First-principles data

Nb3 Ni1 W2 (space group Pmmm), on the lattice of W2Mo3Ni by optB88-vdW => density of states N(E) averaged over approximately E_F ± 0.2 eV 0.864 states/eV per atom
Ga5 Pt1 Ru4 (space group P4/mmm) by WC => volume 13.7 Å³/atom
C1 N1 Zr4 (space group Cmmm) by LAK => density of states N(E) averaged over approximately E_F ± 0.2 eV 0.517 states/eV per atom
Pd8HgGe2 (space group C2/m) by HSE06 (remark: doubtful: it includes the strain energy of another functional's geometry) => formation energy from the elements -0.51 eV atom⁻¹
C1 Hf4 O1 (space group Imma) by LDA (remark: doubtful: it includes the strain energy of another functional's geometry) => energy difference ΔE with respect to the Cmmm phase 72.09 meV atom⁻¹
Co1 Fe5 Pt6 (space group Cmmm), at 10 GPa by r²SCAN => density of states N(E) averaged over approximately E_F ± 0.4 eV 0.533 states/eV per atom, spin polarisation in the vicinity of the Fermi level -44.75 %, maximum site-projected spin moment 3.235 Bohr magnetons
ordered Na0.75Li0.25BC (space group P-6m2) by GGA-PBEsol => polycrystalline shear modulus in the Voigt-Reuss-Hill approximation 110.0 GPa, E_Hill 262.5 GPa, elastic constant C11 523.2 GPa, elastic constant C12 78.02 GPa, elastic constant C13 2.94 GPa, elastic constant C33 215.5 GPa
Ag3 Co4 (space group R-3m) by GGA-PBEsol => formation energy from the elements 0.28 eV atom⁻¹
CrRu8 (space group I4/mmm) by r²SCAN => density 11.84 g/cm3, average distance from each atom to its closest neighbor 2.645 Å, lattice parameter a 8.004 Å, c-axis length 3.767 Å, avg. NN distance at the Ru site (12 neighbors) 2.668 Å
Pt2TaTe6 (space group C2/m) by LDA (remark: doubtful: it includes the strain energy of another functional's geometry) => formation energy from the elements -0.15 eV atom⁻¹
Cr1 Pb1 Rh2 (space group I4/mmm) by PBEsol+DMFT => long-time d-shell moment in the paramagnet (maximum over sites) 3.730 Bohr magnetons, largest unscreened (instantaneous) d-shell local moment 3.925 Bohr magnetons
C14H18Br2At2N2 (space group P-1) by r2SCAN+rVV10 (remark: doubtful) => electron band mass 4.68 mₑ
C2H4N2S2 (space group P21/c), at 1 GPa by r2SCAN+D3(BJ) => electron band mass 1.41 mₑ
Al1 Cu1 Ga4 Te8 (space group P-42m), +3% uniaxial strain along [001] by TASK => theoretical min. direct gap 0.913 eV
HfZr3STe7 (space group P3m1), +1.6% biaxial strain in the (0001) plane, other dimensions held by r2SCAN+D3(BJ) => average distance from each atom to its closest neighbor 2.853 Å, minimum first-shell distance around Hf 2.885 Å, distance from hafnium to the furthest atom in its first coordination sphere 2.886 Å
Br4 C1 N2 S3 (space group Pna21), at 2 GPa by r2SCAN+D3(BJ) => lattice parameter a 7.324 Å, b 12.18 Å, c-axis length 9.530 Å, density 3.562 g/cm3, average distance from each atom to its closest neighbor 1.886 Å, minimum first-shell distance around Br 2.216 Å